First-principles data

We ran DFT-PBEsol on ErKTe$_{2}$ (#166) (remark: doubtful) and found that its density of states within about 0.2 eV of the Fermi energy is 2.183 states/eV per atom.
When the (100) face of ScYSi (#139) (t$_{film}$ = 6.3 Å) is calculated with DFT-HSE06, the density of states within about 0.2 eV of the Fermi energy is 0.879 states/eV per atom.
We ran HSE12s on the (110) face of Pd$_{3}$Co (#123) (t$_{film}$ = 7.6 Å) and found that its density of states within about 0.2 eV of the Fermi energy is 0.295 states/eV per atom, its spin polarisation of the electronic states near the Fermi level is -20.84 % and its largest single-site spin moment (m$_{max}$) is 2.671 Bohr magnetons.
We ran v2-sregTM on ErSF (#129) (remark: not the ground state) and found that its density of states within about 0.2 eV of the Fermi energy is 1.652 states/eV per atom, its spin polarisation of the electronic states near the Fermi level is -94.57 % and its largest single-site spin moment (m$_{max}$) is 2.842 Bohr magnetons.
We ran SG4 on the (100) surface of Pd7In (I4/mmm) (5.9 Å film) and found that its density of states within about 0.2 eV of the Fermi energy is 1.504 states/eV per atom.
We ran DFT-PBEsol on a (10$\bar{1}$0) slab of SnAs (approximately 10 Å thick) (remark: doubtful) and found that its density of states within about 0.2 eV of the Fermi energy is 0.453 states/eV per atom.
We ran DFT-PBEsol on HfZr2Ga2 (P4/mbm) and found that its density of states within about 0.2 eV of the Fermi energy is 1.084 states/eV per atom, its polycrystalline shear modulus in the Voigt-Reuss-Hill approximation is 75.61 GPa, its modulus of elasticity (Hill average) is 188.9 GPa, its C11 is 226.1 GPa, its C12 is 69.49 GPa and its C13 is 93.32 GPa.
We ran optPBE-vdW on VGe$_{2}$ (#139) and found that its density of states within about 0.2 eV of the Fermi energy is 0.435 states/eV per atom and its average Fermi velocity is 4.770 10⁵ m/s.
When the (001) face of AuCaSr$_{2}$ (#62) (t$_{film}$ = 10.7 Å) is calculated with DFT-PBEsol, the density of states within about 0.2 eV of the Fermi energy is 0.944 states/eV per atom.
When the (001) face of W$_{2}$VSi$_{6}$ (#21) (t$_{film}$ = 19.3 Å) is calculated with DFT (LDA), the density of states within about 0.2 eV of the Fermi energy is 0.413 states/eV per atom.
We ran rev-vdW-DF2 on the (100) surface of SrMgAu5 (I-4m2) (14.3 Å film) and found that its density of states within about 0.2 eV of the Fermi energy is 0.291 states/eV per atom.
When TaCo2Ni (I-4m2) is calculated with DFT-r2SCAN, the density of states within about 0.2 eV of the Fermi energy is 0.508 states/eV per atom, the average Fermi velocity is 3.731 10⁵ m/s, the spin polarisation of the electronic states near the Fermi level is -34.58 % and the largest single-site spin moment (m$_{max}$) is 1.398 Bohr magnetons.